Simulation summary

## Ag(111) slab, initially bare, with Cl surface coverage of 3.5 atoms per square nanometre, removal of one surface atom as Ag(g), 0.86 nm² cell
RPBE//r2SCAN+rVV10 results
remark: not checked against measurements; an upper bound
removal energy of the most easily removed site found, with surface species providing any ligands: 2.18 eV

## initially clean m-HfO₂(1̄11) with an adsorbed HBr density of 5.3 × 10¹⁴ cm⁻², removal of one surface atom as HfBr4(g), 1.31 nm² cell
rev-vdW-DF2//r2SCAN+rVV10 results
remark: not checked against measurements; a rebuilt layer, which a real surface needn't reach; an upper bound
removal energy of the most easily removed site found, with surface species providing any ligands: 4.80 eV

## rearranged bare β-Ga₂O₃(010) after hydrogen adsorption to a coverage of 2.9 nm⁻², removal of one surface atom as H2O(g), 1.37 nm² cell
rev-vdW-DF2//r2SCAN+rVV10 results
remark: not checked against measurements; a rebuilt layer, which a real surface needn't reach; an upper bound
removal energy of the most easily removed site found, with surface species providing any ligands: 2.23 eV

## F-exchanged Si(100)-(2×1):H (one H per dimer atom) with 6.8 H per nm² converted to F, removal of one surface atom as SiF(g), 1.18 nm² cell
r2SCAN+rVV10 results
remark: not checked against measurements; an upper bound
removal energy of the most easily removed site found, with surface species providing any ligands: 6.08 eV

## Al(111) slab, initially bare, with F surface coverage of 4.8 atoms per square nanometre, removal of one surface atom as AlF(g), 0.83 nm² cell
r2SCAN+rVV10 results
remark: not checked against measurements; a rebuilt layer, which a real surface needn't reach; an upper bound
removal energy of the most easily removed site found, with surface species providing any ligands: 2.98 eV

## initially bare TiN(111), ending in Ti, after replacing 3.2 N per nm² by 3 Cl each, removal of one surface atom as Ti(g), 0.93 nm² cell
rev-vdW-DF2//r2SCAN+rVV10 results
remark: not checked against measurements; an upper bound; r2SCAN+rVV10's magnetism here may be an artefact
removal energy of the most easily removed site found, with surface species providing any ligands: 7.19 eV

## Si₀.₅Ge₀.₅(100)-(2×1), initially with one H on each dimer atom, in which 4.9 H per nm² have been swapped for F, removal of one surface atom as SiF3(g), 1.23 nm² cell
RPBE//r2SCAN+rVV10 results
remark: not checked against measurements; a rebuilt layer, which a real surface needn't reach; an upper bound; one random arrangement of the alloy
removal energy of the most easily removed site found, with surface species providing any ligands: 2.47 eV

## Cu(111) slab, initially bare, with H surface coverage of 27.3 atoms per square nanometre, removal of one surface atom as Cu(g), 0.66 nm² cell
RPBE//r2SCAN+rVV10 results
remark: not checked against measurements; a rebuilt layer, which a real surface needn't reach; an upper bound
removal energy of the most easily removed site found, with surface species providing any ligands: 3.42 eV

## HCl/a-InGaZnO₄ (coverage 12.0 nm⁻², clean starting surface), removal of one surface atom as ZnCl2(g), 1.16 nm² cell
rev-vdW-DF2//r2SCAN+rVV10 results
remark: not checked against measurements; a rebuilt layer, which a real surface needn't reach; an upper bound; one patch of a glass that a learned potential made
removal energy of the most easily removed site found, with surface species providing any ligands: 1.52 eV

## H-adsorbed wurtzite ZnO(101̄0) (8.9 atoms/nm², initially bare), removal of one surface atom as H2O(g), 1.34 nm² cell
rev-vdW-DF2//r2SCAN+rVV10 results
remark: not checked against measurements; an upper bound
removal energy of the most easily removed site found, with surface species providing any ligands: 1.47 eV

## Ru(0001) slab, initially bare, with O surface coverage of 4.0 atoms per square nanometre, removal of one surface atom as RuO3(g), 0.76 nm² cell
rev-vdW-DF2//r2SCAN+rVV10 results
remark: not checked against measurements; an upper bound
removal energy of the most easily removed site found, with surface species providing any ligands: 9.75 eV

## initially bare Mo(110), after adsorbing 4.8 Cl per nm², removal of one surface atom as Mo(g), 0.84 nm² cell
rev-vdW-DF2//r2SCAN+rVV10 results
remark: not checked against measurements; an upper bound
removal energy of the most easily removed site found, with surface species providing any ligands: 7.64 eV

## Ni(111) slab, initially bare, with Cl surface coverage of 14.4 atoms per square nanometre, removal of one surface atom as Ni(g), 0.62 nm² cell
RPBE//r2SCAN+rVV10 results
remark: not checked against measurements; a rebuilt layer, which a real surface needn't reach; an upper bound; its electronic state is in doubt
removal energy of the most easily removed site found, with surface species providing any ligands: 4.21 eV

## initially bare InP(110), after adsorbing 2.0 HCl per nm², removal of one surface atom as PCl3(g), 1.47 nm² cell
r2SCAN+rVV10 results
remark: not checked against measurements; an upper bound
removal energy of the most easily removed site found, with surface species providing any ligands: 5.74 eV

## clean rutile TiO₂(110) surface after O → 2 F exchange at 7.8 O sites per nm², removal of one surface atom as TiF4(g), 1.15 nm² cell
r2SCAN+rVV10 results
remark: not checked against measurements; a rebuilt layer, which a real surface needn't reach; an upper bound; sensitive to the slab's thickness
removal energy of the most easily removed site found, with surface species providing any ligands: 4.04 eV

## originally adsorbate-free (111) facet of bixbyite Y₂O₃ after an uptake of 6.2 HF per nm², removal of one surface atom as YF3(g), 1.94 nm² cell
r2SCAN+rVV10 results
remark: not checked against measurements; a rebuilt layer, which a real surface needn't reach; an upper bound
removal energy of the most easily removed site found, with surface species providing any ligands: 7.04 eV